tetragonal Hf₂InNb₂ (I4/mmm), Mg on the In site, 1 out of 5 by r2SCAN -> energy of substitution 0.71 eV
orthorhombic Mo₂S₈TaV (Pmm2), W on the Mo site (site 2 of 2), 1 out of 4 by rVV10 -> energy of substitution 0.20 eV
rhombohedral Cr₃InMg₂S₈ (R-3m), P on the S site (next to 3 Cr and 1 Mg), 1 out of 16 by r2SCAN+rVV10 (remark: not the ground state) -> energy of substitution 2.72 eV
monoclinic Al₇Cu (Cm), Pb on the Al site (next to 8 Al and 4 Cu), 1 out of 42 by r2SCAN+SOC (remark: doubtful: it includes the strain energy of another functional's geometry) -> energy of substitution 1.68 eV
Sn2Te3 (R-3m), P substituting for Te (3-fold site), 1 in 21 by optB88-vdW (remark: doubtful: it includes the strain energy of another functional's geometry) -> energy of substitution 0.86 eV
cubic Au₇Pd (Fm-3m), Cd on the Pd site, 1 out of 4 by HSE06 -> energy of substitution -0.07 eV
MgTi3Co4 (R-3m), Pd substituting for Co (next to 6 Co, 1 Mg and 7 Ti), 1 in 16 by MACE-MPA-0 (machine-learned potential) -> energy of substitution -0.08 eV
Y3GeTe2 (C2/m), Hf substituting for Y (site 2 of 2), 1 in 18 by optPBE-vdW (remark: doubtful: it includes the strain energy of another functional's geometry) -> energy of substitution 1.92 eV
rhombohedral GaS₃Te₄Y₈ (R-3m), P on the Te site (site 1 of 2), 1 out of 8 by HSE06 -> energy of substitution -0.36 eV
tetragonal Cu₂RuTa (I4/mmm), Mo on the Ru site, 1 out of 9 by HSE06 (remark: doubtful: it includes the strain energy of another functional's geometry) -> energy of substitution 1.72 eV
rhombohedral As₇BGa₅In (R3m), Cd on the In site, 1 out of 4 by PBEsol -> energy of substitution 0.45 eV
β-W-type InNb₃, Ga on the In site, 1 out of 8 by r2SCAN -> energy of substitution -0.73 eV
monoclinic AgMoZr₆ (C2/m), W on the Mo site, 1 out of 4 by PBEsol -> energy of substitution 0.38 eV
monoclinic Mg₃Zn₂ (C2/m), Al on the Zn site, 1 out of 12 by HSE06 -> energy of substitution 0.26 eV
hexagonal AgPSr (P6₃/mmc), Cs on the Sr site, 1 out of 18 by PBEsol (remark: doubtful) -> energy of substitution 2.11 eV
ScRhGe (Pnma), Y substituting for Sc, 1 in 8 by WC (remark: doubtful: it includes the strain energy of another functional's geometry) -> energy of substitution 0.11 eV